[MACE-MPA-0 (machine-learned potential)] cubic BaCaLuAsO6 (F-43m): heat of formation = -2.7 eV per atom